First-principles data

Formula	Space group	Theory	C13 [GPa]	C33 [GPa]	C44 [GPa]	ν (Hill average)	Longitudinal sound speed in the polycrystalline material [km/s]	v_t (polycrystal) [km/s]
tetragonal ordered Mg0.5Zn0.5GeAs2	I-4, no. 82	GGA-PBEsol	48.82	86.70	41.17	0.287	4.669	2.550